DFT results

Calculations on YSe3O9 (space group Cc) with HSE06 yield a theoretical energy band gap of 1.91 eV.

With r2SCAN, we obtain for LiBaAsF6 (space group P312) a theoretical energy band gap of 4.83 eV.

With HSE06, we obtain for Cs₂RbCmF₆ (space group Fm3̄m) a theoretical energy band gap of 5.52 eV.

Calculations on CaRuIrSi₂ (calcium ruthenium iridium silicide) (space group I4̄m2) with r2SCAN yield a theoretical energy band gap of 0.00 eV.

With GW (G0W0@r2SCAN), we obtain for CaSeO₄ (space group Cmce) a theoretical energy band gap of 7.34 eV.

Calculations on CaZr₂F₁₁ (calcium zirconium fluoride) (space group Ibam) with HSE06 yield a theoretical energy band gap of 0.00 eV.

Calculations on TlMnZrF7 (space group Cmcm) with HSE06 yield a theoretical energy band gap of 5.73 eV.

With GW (G0W0@r2SCAN), we obtain for Rb3(B12H12)I (space group R-3m) a theoretical energy band gap of 7.38 eV.